Simulation summary

Gd2YMg3AuGa2 in Amm2 / r2SCAN meta-GGA / ΔH$_f$ -0.63 eV per atom
ZrNb$_2$ in No. 194 / r2SCAN meta-GGA / ΔH$_f$ 0.03 eV per atom
AgBr$_2$ in No. 12 / r²SCAN+rVV10 / ΔH$_f$ -0.30 eV per atom
SrSnO$_3$ in No. 14 / r2SCAN meta-GGA / ΔH$_f$ -2.41 eV per atom
MnP$_2$O$_7$ in No. 14 / r²SCAN+U / ΔH$_f$ -2.25 eV per atom
Sm$_5$V$_2$O$_{12}$ in No. 12 / r²SCAN+U / ΔH$_f$ -3.44 eV per atom
FrNa$_2$TaSe$_4$ in No. 121 / r²SCAN+rVV10 / ΔH$_f$ -1.20 eV per atom
MgNi$_2$WO$_6$ in No. 146 / r²SCAN+U / ΔH$_f$ -1.99 eV per atom
FeOTe in No. 51 / r²SCAN+rVV10 / ΔH$_f$ -0.79 eV per atom
Pr$_4$Mg$_5$Ge$_6$ in No. 36 / r2SCAN meta-GGA / ΔH$_f$ -0.71 eV per atom
Mg4Pd2In5 in P2/m / r2SCAN meta-GGA / ΔH$_f$ -0.35 eV per atom
PdPt$_2$Ga$_2$ in No. 166 / r2SCAN meta-GGA / ΔH$_f$ -0.61 eV per atom
Ba$_2$HfOS$_3$ in No. 71 / r2SCAN meta-GGA / ΔH$_f$ -2.59 eV per atom
C12H13B2N in P-1 / r²SCAN+rVV10 / ΔH$_f$ -0.01 eV per atom
Y$_2$PtZn$_{16}$ in No. 160 / r2SCAN meta-GGA / ΔH$_f$ -0.35 eV per atom
Rb2KInBr6 in P21/c / r²SCAN+rVV10 / ΔH$_f$ -1.62 eV per atom
MnPd$_2$Cu in No. 225 / r2SCAN meta-GGA / ΔH$_f$ -0.35 eV per atom
Ni$_3$InGa$_2$ in No. 191 / r2SCAN meta-GGA / ΔH$_f$ -0.34 eV per atom
Ba$_2$Sr$_2$Y$_2$Cu$_6$O$_{13}$ in No. 42 / r²SCAN+U / ΔH$_f$ -2.14 eV per atom
V$_3$Ru$_2$Pt$_3$ in No. 71 / r2SCAN meta-GGA / ΔH$_f$ -0.45 eV per atom
RhPd3As8 in R-3 / r2SCAN meta-GGA / ΔH$_f$ -0.38 eV per atom
CaRhZn2Ga in Imm2 / r2SCAN meta-GGA / ΔH$_f$ -0.44 eV per atom
PaHIBr in R3m / r²SCAN+rVV10 / ΔH$_f$ -1.11 eV per atom
La$_2$Ru$_5$Ga$_9$ in No. 139 / r2SCAN meta-GGA / ΔH$_f$ -0.52 eV per atom